Q: What does r2SCAN meta-GGA give for MgZrIrCu (F-43m)?
A: The average atomic basin volume of magnesium from Bader analysis is 5.3 Å^3, the average atomic basin volume of zirconium from Bader analysis is 13.4 Å^3, the average atomic basin volume of iridium from Bader analysis is 28.9 Å^3 and the average atomic basin volume of copper from Bader analysis is 17.5 Å^3.

Q: What does r2SCAN meta-GGA give for Dy$_{3}$InC (Pm-3m)?
A: The average atomic basin volume of dysprosium from Bader analysis is 18.8 Å^3, the average atomic basin volume of indium from Bader analysis is 43.7 Å^3 and the average atomic basin volume of carbon from Bader analysis is 17.9 Å^3.

Q: What does r2SCAN+U give for Mg$_{3}$Ti$_{4}$(PO$_{4}$)$_{6}$ (P-1)?
A: The average atomic basin volume of magnesium from Bader analysis is 5.1 Å^3, the average atomic basin volume of titanium from Bader analysis is 8.4 Å^3, the average atomic basin volume of phosphorus from Bader analysis is 2.7 Å^3 and the average atomic basin volume of oxygen from Bader analysis is 14.6 Å^3.

Task: estimate the r2SCAN meta-GGA result for Ca$_{3}$Al (Pnma).
Answer: average atomic basin volume of calcium from Bader analysis 21.5 Å^3 and average atomic basin volume of aluminum from Bader analysis 75.5 Å^3

Task: estimate the r2SCAN+rVV10 result for Rb$_{2}$TiAt$_{6}$ (Fm-3m).
Answer: average atomic basin volume of rubidium from Bader analysis 31.5 Å^3, average atomic basin volume of titanium from Bader analysis 11.3 Å^3 and average atomic basin volume of astatine from Bader analysis 52.4 Å^3

Q: What does r2SCAN meta-GGA give for Li$_{3}$CuF$_{6}$ (Pna2$_{1}$)?
A: The average atomic basin volume of lithium from Bader analysis is 2.9 Å^3, the average atomic basin volume of copper from Bader analysis is 7.0 Å^3 and the average atomic basin volume of fluorine from Bader analysis is 13.6 Å^3.

Task: estimate the r2SCAN meta-GGA result for Pb6(BAs4O16)(AsO4) (P-4).
Answer: average atomic basin volume of lead from Bader analysis 22.8 Å^3, average atomic basin volume of boron from Bader analysis 1.1 Å^3, average atomic basin volume of arsenic from Bader analysis 7.8 Å^3 and average atomic basin volume of oxygen from Bader analysis 15.8 Å^3

Q: What does r2SCAN meta-GGA give for PtAgSn$_{2}$ (P-3m1)?
A: The average atomic basin volume of platinum from Bader analysis is 23.2 Å^3, the average atomic basin volume of silver from Bader analysis is 20.3 Å^3 and the average atomic basin volume of tin from Bader analysis is 21.8 Å^3.

Task: estimate the r2SCAN+rVV10 result for C7H7ClN2 (Cc).
Answer: average atomic basin volume of carbon from Bader analysis 10.3 Å^3, average atomic basin volume of hydrogen from Bader analysis 4.6 Å^3, average atomic basin volume of nitrogen from Bader analysis 17.0 Å^3 and average atomic basin volume of chlorine from Bader analysis 32.0 Å^3

Q: What does r2SCAN meta-GGA give for FrCaAlF6 (Imma)?
A: The average atomic basin volume of francium from Bader analysis is 41.3 Å^3, the average atomic basin volume of calcium from Bader analysis is 11.6 Å^3, the average atomic basin volume of aluminum from Bader analysis is 3.0 Å^3 and the average atomic basin volume of fluorine from Bader analysis is 15.4 Å^3.

Q: What does r2SCAN+U give for green phase BaLu$_{2}$CuO$_{5}$?
A: The average atomic basin volume of barium from Bader analysis is 22.1 Å^3, the average atomic basin volume of lutetium from Bader analysis is 11.5 Å^3, the average atomic basin volume of copper from Bader analysis is 9.6 Å^3 and the average atomic basin volume of oxygen from Bader analysis is 12.7 Å^3.

Task: estimate the r2SCAN+rVV10 result for RbUBr$_{6}$ (R-3).
Answer: average atomic basin volume of rubidium from Bader analysis 30.6 Å^3, average atomic basin volume of uranium from Bader analysis 18.5 Å^3 and average atomic basin volume of bromine from Bader analysis 37.7 Å^3

Task: estimate the r2SCAN meta-GGA result for Rb$_{10}$Au$_{4}$O$_{3}$ (I4/mmm).
Answer: average atomic basin volume of rubidium from Bader analysis 29.9 Å^3, average atomic basin volume of gold from Bader analysis 55.2 Å^3 and average atomic basin volume of oxygen from Bader analysis 20.8 Å^3

Task: estimate the r2SCAN meta-GGA result for NbWMo4 (C2/m).
Answer: average atomic basin volume of niobium from Bader analysis 14.3 Å^3, average atomic basin volume of tungsten from Bader analysis 17.3 Å^3 and average atomic basin volume of molybdenum from Bader analysis 16.1 Å^3

Task: estimate the r2SCAN+rVV10 result for Zr$_{2}$BrCl$_{3}$ (P-6m2).
Answer: average atomic basin volume of zirconium from Bader analysis 15.9 Å^3, average atomic basin volume of bromine from Bader analysis 27.7 Å^3 and average atomic basin volume of chlorine from Bader analysis 24.8 Å^3

Task: estimate the r2SCAN+rVV10 result for AuGa2Se4 (P-42m).
Answer: average atomic basin volume of gold from Bader analysis 25.9 Å^3, average atomic basin volume of gallium from Bader analysis 14.4 Å^3 and average atomic basin volume of selenium from Bader analysis 29.2 Å^3